With r²SCAN+rVV10, we obtain for a free-standing (010) film of 6 cation layers cut from polar orthorhombic (Pca21) Hf0.5Zr0.5O2 (polar axis c, Hf and Zr in alternate planes, 2×1 cell, bare, doped with 1 La for Hf and 1 interstitial H per 53 Å² cell, dopants in the outermost cation layer) (remark: not checked against measurements) a dopant solution energy (H₂O and hexagonal La₂O₃ consumed, monoclinic HfO₂ formed) of -2.313 eV per La and a dopant-induced shift in the vacuum-level step ΔE_vac (dopant side minus far side) of -1.76 eV.

With r²SCAN+rVV10, we obtain for a free-standing (001) slab of antipolar orthorhombic (Pbca) ZrO₂ with 6 cation layers (10.1 × 5.3 × 5.1 Å cell setting, bare surfaces, 2 Zr replaced by La in the 2nd cation layer and 1 O removed from the slab per 53 Å² cell) (remark: not checked against measurements) a La solution energy with hexagonal La₂O₃ as reactant and monoclinic ZrO₂ as product of -0.239 eV per La and a dopant-induced shift in the vacuum-level step ΔE_vac (dopant side minus far side) of 1.28 eV.